Simulation summary

When SnPdTe3 [No. 11] is calculated with r2SCAN+rVV10, the absorptive part of the interband relative permittivity at 3 eV is 9.0 and the absorptive part of the interband relative permittivity at 5 eV is 7.2.
When AlGa2In [No. 47] is calculated with r²SCAN, the absorptive part of the interband relative permittivity at 0.5 eV is 134, the absorptive part of the interband relative permittivity at 0.75 eV is 141, the absorptive part of the interband relative permittivity at 1 eV is 98, the absorptive part of the interband relative permittivity at 1.25 eV is 56, the absorptive part of the interband relative permittivity at 1.5 eV is 38 and the absorptive part of the interband relative permittivity at 2 eV is 19.
We ran r²SCAN on SrPtAuGa2 [P4/nmm] and found that its absorptive part of the interband relative permittivity at 3 eV is 5.2 and its absorptive part of the interband relative permittivity at 5 eV is 5.0.
When Ga2Ag8Cu [No. 12] is calculated with r²SCAN, the absorptive part of the interband relative permittivity at 0.5 eV is 101, the absorptive part of the interband relative permittivity at 0.75 eV is 50, the absorptive part of the interband relative permittivity at 1 eV is 29, the absorptive part of the interband relative permittivity at 1.25 eV is 19, the absorptive part of the interband relative permittivity at 1.5 eV is 14 and the absorptive part of the interband relative permittivity at 2 eV is 9.6.
We ran r²SCAN on Zn8SrBa3 [No. 156] and found that its absorptive part of the interband relative permittivity at 0.5 eV is 62, its absorptive part of the interband relative permittivity at 0.75 eV is 46, its absorptive part of the interband relative permittivity at 1 eV is 46, its absorptive part of the interband relative permittivity at 1.25 eV is 35, its absorptive part of the interband relative permittivity at 1.5 eV is 23 and its absorptive part of the interband relative permittivity at 2 eV is 20.
When SnLa4SbSe2 [No. 10] is calculated with r2SCAN+rVV10, the absorptive part of the interband relative permittivity at 0.5 eV is 2.9, the absorptive part of the interband relative permittivity at 0.75 eV is 3.6, the absorptive part of the interband relative permittivity at 1 eV is 7.2, the absorptive part of the interband relative permittivity at 1.25 eV is 9.0, the absorptive part of the interband relative permittivity at 1.5 eV is 8.6 and the absorptive part of the interband relative permittivity at 2 eV is 7.7.
When AgPd5Mg2 [No. 139] is calculated with r²SCAN, the absorptive part of the interband relative permittivity at 3 eV is 9.8 and the absorptive part of the interband relative permittivity at 5 eV is 4.3.
When Ca4Bi2Sb [I-42d] is calculated with r2SCAN+rVV10, the absorptive part of the interband relative permittivity at 3 eV is 12 and the absorptive part of the interband relative permittivity at 5 eV is 8.7.
When Rh3YSi7 [No. 167] is calculated with r²SCAN, the absorptive part of the interband relative permittivity at 0.5 eV is 8.9, the absorptive part of the interband relative permittivity at 0.75 eV is 9.0, the absorptive part of the interband relative permittivity at 1 eV is 15, the absorptive part of the interband relative permittivity at 1.25 eV is 21, the absorptive part of the interband relative permittivity at 1.5 eV is 22 and the absorptive part of the interband relative permittivity at 2 eV is 18.
We ran r²SCAN on Rh2Ca2Ge [No. 15] and found that its absorptive part of the interband relative permittivity at 3 eV is 10 and its absorptive part of the interband relative permittivity at 5 eV is 4.9.
When GaInRh2 [No. 123] is calculated with r²SCAN, the absorptive part of the interband relative permittivity at 3 eV is 11 and the absorptive part of the interband relative permittivity at 5 eV is 6.2.
We ran r²SCAN on Ca2Pt3AuAl4 [P-4m2] and found that its absorptive part of the interband relative permittivity at 0.5 eV is 111, its absorptive part of the interband relative permittivity at 0.75 eV is 71, its absorptive part of the interband relative permittivity at 1 eV is 44, its absorptive part of the interband relative permittivity at 1.25 eV is 27, its absorptive part of the interband relative permittivity at 1.5 eV is 20 and its absorptive part of the interband relative permittivity at 2 eV is 12.
We ran r²SCAN on Cs3Cd4F12 [Im-3m] and found that its absorptive part of the interband relative permittivity at 3 eV is 0.00 and its absorptive part of the interband relative permittivity at 5 eV is 0.01.
When Sc5RuCu4 [P4/mmm] is calculated with r²SCAN, the absorptive part of the interband relative permittivity at 0.5 eV is 57, the absorptive part of the interband relative permittivity at 0.75 eV is 22, the absorptive part of the interband relative permittivity at 1 eV is 11, the absorptive part of the interband relative permittivity at 1.25 eV is 12, the absorptive part of the interband relative permittivity at 1.5 eV is 12 and the absorptive part of the interband relative permittivity at 2 eV is 9.5.
We ran r²SCAN on In2ZnMg [No. 123] and found that its absorptive part of the interband relative permittivity at 3 eV is 5.2 and its absorptive part of the interband relative permittivity at 5 eV is 1.1.
When SnIn2Rh2 [No. 127] is calculated with r²SCAN, the absorptive part of the interband relative permittivity at 3 eV is 11 and the absorptive part of the interband relative permittivity at 5 eV is 12.
When LaPt7Sb2P2 [I4/mmm] is calculated with r²SCAN, the absorptive part of the interband relative permittivity at 0.5 eV is 65, the absorptive part of the interband relative permittivity at 0.75 eV is 36, the absorptive part of the interband relative permittivity at 1 eV is 47, the absorptive part of the interband relative permittivity at 1.25 eV is 43, the absorptive part of the interband relative permittivity at 1.5 eV is 28 and the absorptive part of the interband relative permittivity at 2 eV is 22.
We ran r²SCAN on SnIn2Mg9 [No. 123] and found that its absorptive part of the interband relative permittivity at 3 eV is 8.3 and its absorptive part of the interband relative permittivity at 5 eV is 1.3.
When tricopper silicide [No. 65] is calculated with r²SCAN, the absorptive part of the interband relative permittivity at 0.5 eV is 34, the absorptive part of the interband relative permittivity at 0.75 eV is 30, the absorptive part of the interband relative permittivity at 1 eV is 26, the absorptive part of the interband relative permittivity at 1.25 eV is 25, the absorptive part of the interband relative permittivity at 1.5 eV is 22 and the absorptive part of the interband relative permittivity at 2 eV is 19.
We ran r²SCAN on Sr3Ni6As2P4 [Immm] and found that its absorptive part of the interband relative permittivity at 0.5 eV is 61, its absorptive part of the interband relative permittivity at 0.75 eV is 37, its absorptive part of the interband relative permittivity at 1 eV is 21, its absorptive part of the interband relative permittivity at 1.25 eV is 12, its absorptive part of the interband relative permittivity at 1.5 eV is 9.2 and its absorptive part of the interband relative permittivity at 2 eV is 5.6.
We ran r²SCAN on Pt2Pd3Sb [No. 65] and found that its absorptive part of the interband relative permittivity at 3 eV is 13 and its absorptive part of the interband relative permittivity at 5 eV is 6.8.
When RhTi2 [No. 139] is calculated with r²SCAN, the absorptive part of the interband relative permittivity at 3 eV is 15 and the absorptive part of the interband relative permittivity at 5 eV is 10.
When InAgCa3 [No. 63] is calculated with r²SCAN, the absorptive part of the interband relative permittivity at 0.5 eV is 77, the absorptive part of the interband relative permittivity at 0.75 eV is 37, the absorptive part of the interband relative permittivity at 1 eV is 24, the absorptive part of the interband relative permittivity at 1.25 eV is 19, the absorptive part of the interband relative permittivity at 1.5 eV is 12 and the absorptive part of the interband relative permittivity at 2 eV is 4.9.
We ran r²SCAN on Zn2PdSc3 [No. 164] and found that its absorptive part of the interband relative permittivity at 3 eV is 9.3 and its absorptive part of the interband relative permittivity at 5 eV is 9.3.